Calculated properties

At the rev-vdW-DF2 with HSE06 band edges level, an Ar interstitial defect in α-aluminum fluoride (each chemical potential set to the energy per atom of the pure element) (remark: a lower state may be missing; not checked against measurements) shows a ΔH_f (E_F = E_VBM + E_g/2) of 3.71 eV and a favoured charge state with the Fermi energy at the middle of the band gap of 0.00 e.